{"compound": "Li2AgIn", "space_group": "F-43m", "system": "r2SCAN structure", "method": "PBEsol + Boltzmann transport with a constant mean free path", "remark": "the same calculation in r2SCAN missed its lab check", "apparent carrier density from the size of the mean Hall coefficient at 295 K [×10²² cm⁻³]": 9.48, "Hall mobility at 295 K per nm of mean free path [cm²/(V s)]": 0.672}
{"compound": "amorphous InGaZnO4 (a-InGaZnO4)", "system": "O atom (bonded to 2 In and 1 Ga; 3.67 Å from the defect) at an O vacancy (charge 0; the missing O was bonded to 2 In and 1 Zn; nearest metals In at 1.7 Å, In at 2.0 Å, Zn at 2.6 Å, Ga at 3.4 Å and Ga at 3.7 Å)", "method": "LAK on r²SCAN geometries", "remark": "such values missed their lab check; a learned potential made the glass", "quadrupole coupling C_Q of ¹⁷O [MHz]": 5.50}
{"compound": "germanium-doped InP (F-43m) with a dopant concentration of 6.1×10²⁰ atoms/cm³ (3.12% of the phosphorus replaced)", "system": "ordered neutral dopants, r2SCAN+rVV10 lattice parameters of the pristine host, spin-orbit coupling neglected", "method": "TASK on r²SCAN geometries", "remark": "not checked against measurements", "shift of the valence band edge on doping (aligned at the host's cores) [eV]": 0.191, "spectral weight kept by the valence band edge [%]": 84, "share of the valence band edge on Ge [%]": 10, "shift of the conduction band edge on doping (aligned at the host's cores) [eV]": 0.063, "spectral weight kept by the conduction band edge [%]": 97, "share of the conduction band edge on Ge [%]": 1.0}
{"compound": "gaseous Nb2Br10 in the saturated vapor over solid Nb2Br10", "system": "crystalline molecular solid, P-1 symmetry, primitive-cell Z = 1", "method": "rev-vdW-DF2", "remark": "this method missed its lab check on differences between like compounds; melting and decomposition are ignored; this functional's sublimation energies depend on the pseudopotentials", "mole fraction (at the temperature where the vapor pressure is 1 Torr)": 4.6e-06}
{"compound": "normal-density amorphous SiO2 generated by bond switching", "system": "one He atom, at one supercell's bottleneck, ringed by 9 Si and 9 O atoms and centred 2.1 Å from the nearest atom of the empty host, with a closest He–O contact of 2.32 Å", "method": "rev-vdW-DF2 on r²SCAN+rVV10 geometries", "remark": "the same calculation in r2SCAN+rVV10 missed its lab check on average over such films; the glass is a bond-switching model", "barrier to permeation (highest point of the easiest path through the glass, relative to the free gas) [eV]": 0.31, "barrier to diffusion (highest point of the easiest path through the glass, relative to the lowest site) [eV]": 0.36}
{"compound": "amorphous 2:1:1 indium-gallium-zinc oxide", "system": "O atom (neighbours Ga at 1.89 Å (which has 4 O), In at 2.11 Å (6 O), Zn at 2.14 Å (4 O), In at 2.25 Å (6 O); 3.95 Å from the defect) at an O vacancy (charge +2; the missing O was bonded to 2 In, 1 Ga and 1 Zn; nearest metals Zn at 2.2 Å, Ga at 2.4 Å, In at 2.4 Å, In at 2.6 Å and Zn at 3.5 Å), 1 eV broadening, energies calibrated against the measured ZnO peak", "method": "r²SCAN with half a core hole", "remark": "such values missed their lab check; a learned potential made the glass", "onset of the O K-edge absorption (where the cross-section reaches 0.25 Mb) [eV]": 531.92, "centroid of the O K-edge absorption (over 528 to 548 eV) [eV]": 538.65, "peak energy of the O K-edge absorption (1st of 4 peaks) [eV]": 534.1, "peak energy of the O K-edge absorption (2nd of 4 peaks) [eV]": 535.6, "peak energy of the O K-edge absorption (3rd of 4 peaks) [eV]": 537.5, "peak energy of the O K-edge absorption (4th of 4 peaks) [eV]": 542.2}
{"compound": "Pd3P", "space_group": "Pnma", "system": "r2SCAN structure, axes c < a < b", "method": "r²SCAN + spin-orbit coupling + Boltzmann transport with a constant mean free path", "remark": "the same calculation in r2SCAN missed its lab check", "ordinary weak-field Hall coefficient at 295 K (negative if electron-like) (field along a) [×10⁻¹⁰ m³/C]": 0.859, "ordinary weak-field Hall coefficient at 295 K (negative if electron-like) (field along b) [×10⁻¹⁰ m³/C]": -1.47, "ordinary weak-field Hall coefficient at 295 K (negative if electron-like) (field along c) [×10⁻¹⁰ m³/C]": 0.070, "ordinary weak-field Hall coefficient at 295 K (negative if electron-like) (averaged over directions) [×10⁻¹⁰ m³/C]": -0.180}
{"compound": "unmodified cobalt (0001)", "system": "ordered monolayer of the amine C8H19N (R-NH2 → RNH2*, R = octyl)", "method": "BEEF-vdW on rev-vdW-DF2 geometries", "remark": "not checked against measurements; a small difference, which magnifies errors", "reaction energy per added molecule (on going from 3.81 to 4.76 per nm², negative if favourable) [eV]": -1.2, "reaction energy per added molecule (on going from 4.76 to 5.44 per nm², negative if favourable) [eV]": -0.2}
{"compound": "amorphous Ta2O5 with 4.7 OH/nm²", "system": "reaction O-H* + AlMe2Cl → O-AlMeCl* + CH4 (first ligand exchange), surface cell area 1.27 nm²", "method": "r²SCAN+rVV10", "remark": "one patch of a glass that a learned potential made; other bonds change too", "zero-point correction to the activation barrier (from the adsorbed state) [eV]": -0.12, "zero-point correction to the adsorption energy before reaction [eV]": 0.09}
{"compound": "hydroxylated monoclinic ZrO2(-111), with 4.5 bridging OH per nm²", "system": "reaction O-H* + Ru(tmm)(CO)3 → O-Ru(CO)3(tmm·H)* (Ru(tmm)(CO)3 = tricarbonyl(trimethylenemethane)ruthenium) at a full inhibitor layer of trimethoxy(propyl)silane (bound by Si(nPr)(OMe)3 + H* → SiC5H13O2* + CH4O; 2.3 per nm²), 1.33 nm² cell, gas at 10 Pa", "method": "transition-state theory on r²SCAN+rVV10", "remark": "not checked against measurements; from a constrained structure, not a true saddle; the final products' energy is unknown; with estimated vibrations", "log10 of the net rate per site in s⁻¹, ignoring competing reactions (150 °C)": -38.1, "log10 of the net rate per site in s⁻¹, ignoring competing reactions (250 °C)": -30.9, "log10 of the net rate per site in s⁻¹, ignoring competing reactions (350 °C)": -26.0}
{"compound": "H adatom on Al-terminated Al3Ta(110)", "method": "rev-vdW-DF2", "shortest bond from adsorbate H to surface Al [Å]": 1.81}
{"compound": "gas-phase ion-pair formation e⁻ + GeCl2(NHMe2) → GeCl(NHMe2)⁺ + Cl⁻ + e⁻", "method": "PBE0-D3(BJ)//ωB97X-D3(BJ)", "remark": "not checked against measurements", "thermochemical threshold energy at 0 K [eV]": 6.71}